1. GaN(0001) slab with its topmost Ga atoms present as 75% Ga–OH and 25% Ga–H2O, band of the Ga-O stretch of OH bonded to Ga (mixed with the torsion of OH bonded to Ga; motion of the slab's own bonds; 10 modes per cell), 1.0 nm² supercell: PBEsol (remark: the slab has an unscreened polarization field) intensity-weighted average harmonic wavenumber 580 1/cm
2. Ru (space group Fm-3m), Ni on Ru's site at the intrinsic stacking fault on (111): r2SCAN (remark: this method missed its lab check) Δγ per 1% of sites (dilute random solution estimate) 17.0 mJ/m²
3. free pair of neutral beryllium and thallium atoms, lowest electronic state found, head-on collision, vs. center-of-mass energy: scalar-relativistic PBE0 (remark: not checked against measurements) r_min at 1000 eV 0.4034 Å, r_min at 3000 eV 0.2578 Å
4. gas-phase dissociation APTES → Si(OEt)3 + NH2CH2CH2CH2, parent molecule: (3-aminopropyl)triethoxysilane: ωB97M-V//ωB97X-D3(BJ) (remark: not checked against measurements) bond dissociation energy at 0 K 4.15 eV
5. gas-phase oxidative addition Pt(CH3)2(cod) + HI → PtH(CH3)2(cod)I, cod: 1,5-cyclooctadiene: ωB97M-V//ωB97X-D3(BJ) (remark: this method missed its lab check on transition metals' reaction enthalpies; a species has a lower, rearranged form; the path may end in a higher isomer of the product) ΔH_rxn at 298 K -39.8 kJ/mol, ΔG_rxn (100 °C, 1 bar) 16.7 kJ/mol, ΔG_rxn (200 °C, 1 bar) 32.3 kJ/mol, ΔG_rxn (300 °C, 1 bar) 48.0 kJ/mol, ΔG_rxn (400 °C, 1 bar) 63.7 kJ/mol
6. wurtzite BeO (space group P6_3mc), F_i defect, -1 charge state, 1 × 10²⁰ defects per cm³, excluding phonon scattering by free carriers: r2SCAN + T-matrix and Boltzmann transport (remark: this method missed its lab check on dopants that give free carriers; the defect's scattering is probably a little low) mean phonon-defect scattering rate at 3 THz (force-constant perturbation only) 2.4 ns⁻¹, mean phonon-defect scattering rate at 4 THz (force-constant perturbation only) 8.7 ns⁻¹, mean phonon-defect scattering rate at 6 THz (force-constant perturbation only) 64 ns⁻¹, mean phonon-defect scattering rate at 8 THz (force-constant perturbation only) 220 ns⁻¹, mean phonon-defect scattering rate at 12 THz (force-constant perturbation only) 170 ns⁻¹, mean phonon-defect scattering rate at 16 THz (force-constant perturbation only) 190 ns⁻¹
7. gas-phase ion-pair dissociation e⁻ + SO(OH) → S(OH)⁺ + O⁻ + e⁻: PBE0-D3(BJ)//ωB97X-D3(BJ) (remark: not checked against measurements) thermodynamic energy threshold E_thr at 0 K 12.96 eV
8. surface reaction CH3CH_ads → CH3_ads + CH_ads on RuAl(100), Al termination: harmonic transition-state theory on r2SCAN+rVV10//rev-vdW-DF2 (remark: the same calculation in rev-vdW-DF2 missed its lab check on barriers) log10 k_fwd (s⁻¹) at 200 °C -1.0, log10 k_fwd (s⁻¹) at 300 °C 1.5, log10 k_fwd (s⁻¹) at 400 °C 3.2, log10 kb (s⁻¹ per site, unit coverages) at 300 °C 0.0
9. the gas-phase reaction Si(OCH3)3(CH2CH2CH3) + Si(OH)(OSiH3)3 → Si(OCH3)2(CH2CH2CH3)(OSi(OSiH3)3) + CH3OH, second reactant: a molecular model of a lone silanol; surface modeled: silica: transition-state theory with Eckart tunneling on PW6B95-D3(BJ)//ωB97X-D3(BJ) (remark: not checked against measurements) log₁₀[k∞(100 °C)/(cm³ molec⁻¹ s⁻¹)] -26.2, log₁₀[k∞(200 °C)/(cm³ molec⁻¹ s⁻¹)] -24.6, log₁₀[k∞(300 °C)/(cm³ molec⁻¹ s⁻¹)] -23.6, log₁₀[k∞(400 °C)/(cm³ molec⁻¹ s⁻¹)] -22.8
10. cubic In7Pt3 (space group Im-3m), at the r2SCAN equilibrium geometry: PBEsol + Boltzmann transport with a constant mean free path (remark: not checked against measurements) transverse orbital magnetoresistance Δρ/ρ at Bλ = 100 T nm (averaged over three axes) 4.3 %, transverse orbital magnetoresistance Δρ/ρ at Bλ = 1000 T nm (averaged over three axes) 70 %, ordinary (orbital) longitudinal magnetoresistance averaged over three axes at a field–mean-free-path product of 100 T nm 2.8 %, ordinary (orbital) longitudinal magnetoresistance averaged over three axes at a field–mean-free-path product of 1000 T nm 38 %
11. one Ta atom on free-standing monolayer 1H-WSe2 with two neighbouring empty Se columns: r2SCAN+rVV10 (remark: this method missed its lab check) depth of the deepest binding site below the free-atom energy (positive if bound) 7.20 eV, energy at the top of the pass-through barrier, relative to the atom far from the sheet -5.91 eV, relative energy of the deepest site (zero: Ta atom in its bulk) 1.11 eV, ΔETS for passing through the sheet (ref. bulk Ta) 2.39 eV, ΔE at the most stable site, relative to an adatom on the defect-free sheet -5.21 eV, energy relative to an adatom on the pristine sheet at the transition state for passing through -3.92 eV
12. Ga-Zn-O in the amorphous phase (Ga:Zn at. ratio 1:1), H atom (neighbours Zn at 1.72 Å (which has 4 O), Zn at 1.76 Å (4 O); nearest O at 2.52 and 2.59 Å) at interstitial H (charge -1; as H on metal; nearest metals Zn at 1.7 Å, Zn at 1.8 Å, Ga at 2.5 Å, Zn at 3.1 Å and Ga at 3.3 Å): r2SCAN (remark: such values missed their lab check, which had only other elements; a learned potential made the glass; usually not the lowest form at this charge; the sign means little, as η is near 1) ²H quadrupole coupling constant C_Q 0.040 MHz, asymmetry ηQ of the quadrupole coupling tensor 0.95
13. gaseous bis(cyclopentadienyl)dimethylhafnium (HfCp2Me2), Hf atom (bonded to 12 C), isolated molecule: PBEsol ΔSCF on r2SCAN+rVV10 geometries (remark: its lab check passed, but lacked some of these elements; its calibration, in a metal, may not carry over; less sure for a transition metal in a compound) binding energy Eb of the hafnium 4f7/2 level with respect to the vacuum level on a scale anchored to one measured peak 20.79 eV
14. gas-phase dissociative ionization e⁻ + Ru(chd)(CO) → Ru(CO)⁺ + chd + 2 e⁻, chd: 1,3-cyclohexadiene: r2SCAN-D4//ωB97X-D3(BJ) (remark: not checked against measurements) thermodynamic energy threshold E_thr at 0 K 10.51 eV
15. dehydrated a-SiO2 (strained, exposed Si sites, 1.4 free OH nm⁻²), surface O atom (bonded to Si, and to Si of the adsorbate; 0.8 Å below the adsorbate-free surface's top heavy atom) beside reacted Si(nPr)Cl3 (split into C3H7Cl2Si (on O) and Cl (on Si)), surface concentration Γ = 0.69 nm⁻²: r2SCAN+rVV10 (remark: one small patch, and a learned potential made the glass; the surface is metastable, as it has a lower form; other products may be lower) length of the O–Si bond 1.62 Å, surface–adsorbate O–Si bond length 1.61 Å
16. low-density amorphous InGaZnO4 (5.24 g/cm³), Ga atom (neighbours O at 1.82, 1.85 and 1.86 Å; nearest metal Zn at 3.05 Å; 3.14 Å from the defect) with the most spin in its sphere at an O vacancy (charge +1; the missing O was bonded to 2 In and 1 Ga; nearest metals In at 2.4 Å, In at 2.5 Å, Ga at 3.1 Å, Ga at 3.1 Å and In at 3.5 Å): HSE06 on r2SCAN geometries (remark: a learned potential made the glass; this form is never the stable one in HSE06) s contribution to the local spin moment in the PAW sphere 0.105 electrons, p-electron spin moment of the atom within its PAW sphere 0.107 electrons, d contribution to the atomic spin moment inside the PAW sphere 0.012 electrons